DFT results

scalar-relativistic r2SCAN run on an isolated pair of neutral Al and Ca atoms, lowest electronic state found, relative to the separate atoms (remark: not checked against measurements) finished: interaction potential at an internuclear distance of 0.45 Å = 854.4 eV, interaction potential at an internuclear distance of 0.5 Å = 631.4 eV, interaction potential at an internuclear distance of 0.6 Å = 371.4 eV, interaction potential at an internuclear distance of 0.7 Å = 238.5 eV, interaction potential at an internuclear distance of 0.8 Å = 163.9 eV, interaction potential at an internuclear distance of 0.9 Å = 114.9 eV
scalar-relativistic r2SCAN run on an isolated pair of neutral H and Se atoms, lowest electronic state found, relative to the separate atoms (remark: not checked against measurements) finished: interaction potential at an internuclear distance of 0.25 Å = 439.2 eV, interaction potential at an internuclear distance of 0.3 Å = 288.0 eV, interaction potential at an internuclear distance of 0.35 Å = 199.3 eV, interaction potential at an internuclear distance of 0.4 Å = 143.9 eV, interaction potential at an internuclear distance of 0.45 Å = 107.0 eV, interaction potential at an internuclear distance of 0.5 Å = 81.00 eV
scalar-relativistic r2SCAN run on isolated neutral Kr–Xe diatomic system, lowest potential curve found, separated-atom asymptote set to zero (remark: this method missed its lab check on noble gases' repulsion below 80 eV) finished: interaction potential at an internuclear distance of 3.5 Å = 0.090 eV, interaction potential at an internuclear distance of 3.75 Å = 0.025 eV
scalar-relativistic r2SCAN run on isolated neutral Cr–Pd diatomic system, lowest potential curve found, separated-atom asymptote set to zero (remark: not checked against measurements) finished: interaction potential at an internuclear distance of 0.25 Å = 11226.4 eV, interaction potential at an internuclear distance of 0.3 Å = 7267.7 eV, interaction potential at an internuclear distance of 0.35 Å = 4877.8 eV, interaction potential at an internuclear distance of 0.4 Å = 3403.1 eV, interaction potential at an internuclear distance of 0.45 Å = 2440.9 eV, interaction potential at an internuclear distance of 0.5 Å = 1797.7 eV
scalar-relativistic r2SCAN run on an isolated pair of neutral Ga and Os atoms, lowest electronic state found, relative to the separate atoms (remark: not checked against measurements; lacks spin-orbit coupling, which matters here) finished: interaction potential at an internuclear distance of 1 Å = 172.3 eV, interaction potential at an internuclear distance of 1.1 Å = 107.6 eV, interaction potential at an internuclear distance of 1.2 Å = 67.83 eV, interaction potential at an internuclear distance of 1.3 Å = 43.03 eV, interaction potential at an internuclear distance of 1.4 Å = 26.99 eV, interaction potential at an internuclear distance of 1.5 Å = 16.14 eV
scalar-relativistic r2SCAN run on isolated neutral In–Re diatomic system, lowest potential curve found, separated-atom asymptote set to zero (remark: not checked against measurements; lacks spin-orbit coupling, which matters here) finished: interaction potential at an internuclear distance of 1.1 Å = 179.4 eV, interaction potential at an internuclear distance of 1.2 Å = 117.6 eV, interaction potential at an internuclear distance of 1.3 Å = 77.89 eV, interaction potential at an internuclear distance of 1.4 Å = 51.41 eV, interaction potential at an internuclear distance of 1.5 Å = 34.00 eV, interaction potential at an internuclear distance of 1.6 Å = 22.42 eV
scalar-relativistic PBE0 run on isolated neutral Co–Zn diatomic system, lowest potential curve found, separated-atom asymptote set to zero (remark: not checked against measurements) finished: interaction potential at an internuclear distance of 2 Å = 0.400 eV, interaction potential at an internuclear distance of 2.2 Å = -0.200 eV
scalar-relativistic ωB97M-V run on isolated neutral Se–Re diatomic system, lowest potential curve found, separated-atom asymptote set to zero (remark: not checked against measurements) finished: interaction potential at an internuclear distance of 0.35 Å = 8727.6 eV, interaction potential at an internuclear distance of 0.4 Å = 5958.5 eV, interaction potential at an internuclear distance of 0.45 Å = 4201.3 eV, interaction potential at an internuclear distance of 0.5 Å = 3013.8 eV, interaction potential at an internuclear distance of 0.6 Å = 1574.9 eV, interaction potential at an internuclear distance of 0.7 Å = 874.9 eV
scalar-relativistic CCSD(T) run on isolated neutral Zn–Pb diatomic system, lowest potential curve found, separated-atom asymptote set to zero (remark: not checked against measurements; lacks spin-orbit coupling, which matters here) finished: interaction potential at an internuclear distance of 1.8 Å = 5.751 eV, interaction potential at an internuclear distance of 2 Å = 2.014 eV, interaction potential at an internuclear distance of 2.2 Å = 0.391 eV, interaction potential at an internuclear distance of 2.4 Å = -0.265 eV
scalar-relativistic CCSD(T) run on isolated neutral Be–Mn diatomic system, lowest potential curve found, separated-atom asymptote set to zero (remark: not checked against measurements) finished: interaction potential at an internuclear distance of 0.35 Å = 617.8 eV, interaction potential at an internuclear distance of 0.4 Å = 439.3 eV, interaction potential at an internuclear distance of 0.45 Å = 323.4 eV, interaction potential at an internuclear distance of 0.5 Å = 244.0 eV, interaction potential at an internuclear distance of 0.6 Å = 142.7 eV, interaction potential at an internuclear distance of 0.7 Å = 83.36 eV
scalar-relativistic ωB97M-V run on isolated neutral Lu–Os diatomic system, lowest potential curve found, separated-atom asymptote set to zero (remark: not checked against measurements; lacks spin-orbit coupling, which matters here) finished: interaction potential at an internuclear distance of 1.1 Å = 155.2 eV, interaction potential at an internuclear distance of 1.2 Å = 92.92 eV, interaction potential at an internuclear distance of 1.3 Å = 55.11 eV, interaction potential at an internuclear distance of 1.4 Å = 31.91 eV, interaction potential at an internuclear distance of 1.5 Å = 17.75 eV, interaction potential at an internuclear distance of 1.6 Å = 9.256 eV
scalar-relativistic ωB97M-V run on isolated neutral Co–Se diatomic system, lowest potential curve found, separated-atom asymptote set to zero (remark: not checked against measurements) finished: interaction potential at an internuclear distance of 0.6 Å = 815.8 eV, interaction potential at an internuclear distance of 0.7 Å = 475.5 eV, interaction potential at an internuclear distance of 0.8 Å = 282.1 eV, interaction potential at an internuclear distance of 0.9 Å = 167.9 eV, interaction potential at an internuclear distance of 1 Å = 100.0 eV, interaction potential at an internuclear distance of 1.1 Å = 60.62 eV
scalar-relativistic Hartree-Fock run on isolated neutral Ne–Sb diatomic system, lowest potential curve found, separated-atom asymptote set to zero (remark: not checked against measurements) finished: interaction potential at an internuclear distance of 3 Å = 0.190 eV, interaction potential at an internuclear distance of 3.25 Å = 0.093 eV
scalar-relativistic CCSD(T) run on an isolated pair of neutral Mn and Cs atoms, lowest electronic state found, relative to the separate atoms (remark: not checked against measurements) finished: interaction potential at an internuclear distance of 0.9 Å = 263.3 eV, interaction potential at an internuclear distance of 1 Å = 165.9 eV, interaction potential at an internuclear distance of 1.1 Å = 108.1 eV, interaction potential at an internuclear distance of 1.2 Å = 72.92 eV, interaction potential at an internuclear distance of 1.3 Å = 49.06 eV, interaction potential at an internuclear distance of 1.4 Å = 33.11 eV
scalar-relativistic MP2 run on isolated neutral Te–Cs diatomic system, lowest potential curve found, separated-atom asymptote set to zero (remark: not checked against measurements) finished: interaction potential at an internuclear distance of 1.4 Å = 78.44 eV, interaction potential at an internuclear distance of 1.5 Å = 55.41 eV, interaction potential at an internuclear distance of 1.6 Å = 39.04 eV, interaction potential at an internuclear distance of 1.8 Å = 19.34 eV, interaction potential at an internuclear distance of 2 Å = 9.242 eV, interaction potential at an internuclear distance of 2.2 Å = 3.707 eV
scalar-relativistic CCSD(T) run on an isolated pair of neutral As and Pd atoms, lowest electronic state found, relative to the separate atoms (remark: not checked against measurements) finished: interaction potential at an internuclear distance of 1 Å = 170.0 eV, interaction potential at an internuclear distance of 1.1 Å = 104.0 eV, interaction potential at an internuclear distance of 1.2 Å = 63.49 eV, interaction potential at an internuclear distance of 1.3 Å = 38.64 eV, interaction potential at an internuclear distance of 1.4 Å = 23.22 eV, interaction potential at an internuclear distance of 1.5 Å = 13.42 eV
scalar-relativistic MP2 run on isolated neutral Y–I diatomic system, lowest potential curve found, separated-atom asymptote set to zero (remark: not checked against measurements) finished: interaction potential at an internuclear distance of 0.4 Å = 5605.0 eV, interaction potential at an internuclear distance of 0.45 Å = 4006.8 eV, interaction potential at an internuclear distance of 0.5 Å = 2976.0 eV, interaction potential at an internuclear distance of 0.6 Å = 1729.8 eV, interaction potential at an internuclear distance of 0.7 Å = 1025.1 eV, interaction potential at an internuclear distance of 0.8 Å = 619.3 eV
scalar-relativistic Hartree-Fock run on isolated neutral He–B diatomic system, lowest potential curve found, separated-atom asymptote set to zero (remark: not checked against measurements) finished: interaction potential at an internuclear distance of 0.6 Å = 23.44 eV, interaction potential at an internuclear distance of 0.7 Å = 13.29 eV, interaction potential at an internuclear distance of 0.8 Å = 7.920 eV, interaction potential at an internuclear distance of 0.9 Å = 5.123 eV, interaction potential at an internuclear distance of 1 Å = 3.705 eV, interaction potential at an internuclear distance of 1.1 Å = 3.013 eV
scalar-relativistic r2SCAN run on isolated neutral In–Bi diatomic system, lowest potential curve found, separated-atom asymptote set to zero (remark: not checked against measurements) finished: interaction potential at an internuclear distance of 0.9 Å = 561.6 eV, interaction potential at an internuclear distance of 1 Å = 357.5 eV, interaction potential at an internuclear distance of 1.1 Å = 228.2 eV
scalar-relativistic MP2 run on isolated neutral Ar–Co diatomic system, lowest potential curve found, separated-atom asymptote set to zero (remark: not checked against measurements; less sure, as one determinant describes the pair poorly) finished: interaction potential at an internuclear distance of 0.3 Å = 3742.3 eV, interaction potential at an internuclear distance of 1.4 Å = 11.21 eV, interaction potential at an internuclear distance of 1.6 Å = 5.285 eV, interaction potential at an internuclear distance of 2.4 Å = 0.227 eV
scalar-relativistic LDA run on an isolated pair of neutral Fe and Sn atoms, lowest electronic state found, relative to the separate atoms (remark: not checked against measurements) finished: interaction potential at an internuclear distance of 0.7 Å = 610.4 eV, interaction potential at an internuclear distance of 0.8 Å = 372.3 eV, interaction potential at an internuclear distance of 0.9 Å = 236.6 eV, interaction potential at an internuclear distance of 1 Å = 152.7 eV, interaction potential at an internuclear distance of 1.1 Å = 97.61 eV, interaction potential at an internuclear distance of 1.2 Å = 61.21 eV
scalar-relativistic ωB97M-V run on an isolated pair of neutral Si and In atoms, lowest electronic state found, relative to the separate atoms (remark: not checked against measurements) finished: interaction potential at an internuclear distance of 2 Å = 0.223 eV, interaction potential at an internuclear distance of 2.2 Å = -1.326 eV
scalar-relativistic CCSD(T) run on an isolated pair of neutral B and Rb atoms, lowest electronic state found, relative to the separate atoms (remark: not checked against measurements) finished: interaction potential at an internuclear distance of 0.4 Å = 811.6 eV, interaction potential at an internuclear distance of 0.45 Å = 590.5 eV, interaction potential at an internuclear distance of 0.5 Å = 440.1 eV, interaction potential at an internuclear distance of 0.6 Å = 261.8 eV, interaction potential at an internuclear distance of 0.7 Å = 166.2 eV, interaction potential at an internuclear distance of 0.8 Å = 108.3 eV
scalar-relativistic ωB97M-V run on isolated neutral Si–Lu diatomic system, lowest potential curve found, separated-atom asymptote set to zero (remark: not checked against measurements) finished: interaction potential at an internuclear distance of 0.25 Å = 9385.8 eV, interaction potential at an internuclear distance of 0.3 Å = 5939.8 eV, interaction potential at an internuclear distance of 0.35 Å = 3953.0 eV, interaction potential at an internuclear distance of 0.4 Å = 2743.8 eV, interaction potential at an internuclear distance of 0.45 Å = 1958.3 eV, interaction potential at an internuclear distance of 0.5 Å = 1418.1 eV